Calculated properties

rev-vdW-DF2//r2SCAN+rVV10 gives trimethylindium adsorbed on a full inhibitor layer of butanethiol (bound by BuSH → C4H9S* + ½ H2; 5.6 per nm²) on clean (100) surface of TiN (lateral cell area: 1.78 nm²) (remark: not checked against measurements; its electronic state is in doubt; the reference layer relaxed to a lower form) an E_ads of the molecule (negative = bound) of -0.33 eV. transition-state theory on r2SCAN+rVV10 predicts that the reaction Si2Cl6 → Si(SiCl3)Cl2* + Cl* at a full inhibitor layer of (dimethylamino)trimethylsilane (bound by SiMe3(NMe2) → SiC5H14N* + ½ H2; 2.0 per nm²) on W (110), bare (lateral cell area 1.48 nm², under 10 Pa of gas) (remark: not checked against measurements; from a constrained structure, not a true saddle; the inhibitors move aside, over an unknown barrier; the top may be a constrained point on the way into the layer; with estimated vibrations) has a base-10 logarithm of the reactive sticking coefficient, 400 °C of -8.4. transition-state theory on r2SCAN+rVV10 predicts that the reaction Hf(NMe2)4 → Hf(NMe2)3* + NMe2* (Hf(NMe2)4 = tetrakis(dimethylamido)hafnium) at a full inhibitor layer of aniline (bound by aniline → C6H6N* + H*; 1.7 per nm²), less one molecule per cell, on bare amorphous HfO2 (1.19 nm² cell, gas at 10 Pa) (remark: not checked against measurements; from a constrained structure, not a true saddle; one patch of a glass that a learned potential made; other bonds change too; the constraint may raise the top; the reference layer relaxed to a lower form; with estimated vibrations) has a decadic logarithm of the reverse reaction rate constant, k in s⁻¹, at 250 °C of -5.7. optB88-vdW//r2SCAN+rVV10 gives H2 adsorbed on methylated amorphous SiO2 (a model of SiOCH), with 2.8 Si-CH3 and 1.4 OH per nm², carrying the product of O-H* + Mo(PhEt)2 → O-Mo(PhEt)(PhEt·H)* (lateral cell area: 1.45 nm²) (remark: not checked against measurements; one patch of a glass that a learned potential made; the precursor's own reaction is doubtful; the slab may have a lower form) an E_ads of the molecule (negative = bound) of -0.10 eV. transition-state theory on rev-vdW-DF2//r2SCAN+rVV10 predicts that the reaction [C6H5S]* + Ru(EtCp)2 → EtCp* + [C6H5S]Ru(EtCp)* (Ru(EtCp)2 = bis(ethylcyclopentadienyl)ruthenium) at a full inhibitor layer of benzenethiol (bound by PhSH → C6H5S* + ½ H2; 1.9 per nm²) on Ru (0001), bare (lateral cell area 1.57 nm², under 10 Pa of gas) (remark: not checked against measurements; from a constrained structure, not a true saddle; with estimated vibrations) has a log10 of the rate constant from the adsorbed state in s⁻¹ at 250 °C of -21.0.